Simulation summary

formula & symmetry & system & theory & remark & result \\
\hline
Ir & Fm-3m, no. 225 & Nb randomly substituted for Ir, concentration of 5.8 per 100 host sites & DFT-PBEsol & - & closest Nb···Nb contact 2.86 Å; shortest Nb–Ir distance 2.62 Å; closest Ir···Ir contact 2.65 Å \\
glassy Ga2O3 & - & O atom (neighbours Ga at 1.85 Å (which has 4 O), Ga at 1.89 Å (5 O), Ga at 1.92 Å (5 O)), defect-free quenched configuration #6, spectral broadening 1 eV, measured ZnO peak used as the energy calibration standard & LAK with a full core hole on r2SCAN geometries & not checked against measurements; a learned potential made the glass & O K-edge absorption intensity at the top of peak 1 of 4 (as a cross section) 0.89 Mb; cross section at the 2nd of 4 maxima in the O K-edge NEXAFS 0.78 Mb; σ_abs at the 3rd of 4 O K-edge peaks 0.92 Mb; O K-edge XAS intensity at the top of peak 4 of 4 (as a cross section) 0.40 Mb \\
bare (0001)-oriented Ru & - & band of the symmetric Ru-O stretch of O bonded to C and three Ru (mixed with the motion of the slab's own bonds; skeletal bend at Ru bonded to O and 9 Ru; one mode per cell) at the reacting site before the step OMe* → H2C=O* + H* (earlier: OMe is adsorbed alone), 1.0 nm² surface cell & rev-vdW-DF2 & not checked against measurements & IR intensity per cell with the field normal to the surface 0.5 km/mol \\
cubic AlAs & - & defect pair of C replacing As and Si replacing Al, charge 0, C3v symmetry, atom: the defect's Si, with 1 C and 3 As as neighbours & DFT (r2SCAN) & further local modes may be missing & largest wavenumber from the one-atom partial Hessian (rest of the lattice frozen) 383 1/cm; Einstein wavenumber along the intermediate principal axis (all other atoms fixed) 324 1/cm; Einstein wavenumber along the softest principal axis (all other atoms fixed) 324 1/cm \\
alpha-Al2O3 & R-3c, no. 167 & defect pair of Si replacing Al and Zn replacing Al, charge +1, spin 1/2, about C1 symmetry, nucleus: O with 3 Al at 1.84 to 1.95 Å and 1 Zn at 1.92 Å, 2.7 Å from the atom with the most spin & r2SCAN on HSE06 geometries & - & ¹⁷O NQCC -3.82 MHz; site spin magnetisation (Voronoi-cell integration) 0.148 electrons \\
amorphous Si4O5N2 & - & reaction Si-N + H2 → Si-H + H-N of one molecule with one Si-N bond, at one 1.74 Å bond picked as typical, with the attacked Si bonded to 2 O and 2 N, and the leaving N to 3 Si at angles of 115° and 126° to the bond & r2SCAN+rVV10 & this method missed its lab check on reaction energies; a learned potential made the glass & ΔG of reaction at 25 °C, 1 bar per gas 1.45 eV; ΔG of reaction at 400 °C, 1 bar per gas 1.94 eV; ΔG of reaction at 900 °C, 1 bar per gas 2.60 eV \\
HfB2 & P6/mmm, no. 191 & Co replacing Hf & PBEsol on r2SCAN geometries & not checked against measurements; may not be converged with the cell's size & solution energy of Co relative to bulk Co and bulk Hf 4.73 eV \\
gas-phase reaction Sc(Me-amd)3 + H2O → Sc(OH)(Me-amd)2 + HMe-amd & - & Me-amd: N,N'-dimethylacetamidinato & ωB97M-V//PBE0-D3(BJ) & not checked against measurements & ΔGr at 298 K and 1 bar -3 kJ mol⁻¹; ΔGr at 500 K and 1 bar -18 kJ mol⁻¹; ΔGr at 700 K and 1 bar -33 kJ mol⁻¹ \\
the reaction Si2Cl6* → 2 SiCl3* on Ni/Si-terminated NiSi(111) precovered with 6.9 CO per nm² & - & 1.16 nm² cell & harmonic transition-state theory on RPBE//rev-vdW-DF2 & the surface itself rearranges; only an estimate, as no saddle converged; may be too fast, as any rise to the separated fragments isn't counted & log10(sr) at 300 °C, with sr the reactive sticking coefficient without blocking by the layer -45.6 \\
antipolar Hf0.5Zr0.5O2, orthorhombic, SG 61 (Pbca) & - & in-plane lattice fixed to the polar phase's (101) plane at -3% biaxial strain, most stable orientation of this phase, one Hf16Zr16O64 special quasirandom structure & DFT-PBEsol & not checked against measurements & film energy relative to the polar orthorhombic phase (Pca2_1) film -28.2 meV per formula unit \\
wurtzite GaN & P63mc & F on N's site next to Mn on Ga's site, net spin 4 μB at charge +2 and 5 μB at charge +1 & hybrid DFT (HSE06) & from an extrapolated curve; such barriers missed their lab check, and real ones can be far lower & ΔEb for electron capture, q = +2 (classical, from potential energy curves along the configuration coordinate) 0.93 eV \\
α-cristobalite SiO2(101) with 4.9 single silanols per nm² & - & reaction O-H* + Al(NMe2)3 → O-Al(NMe2)2* + HNMe2 (first ligand exchange), 1.63 nm² cell & r2SCAN+rVV10 & - & newly formed Al–O bond distance in the final state 1.70 Å \\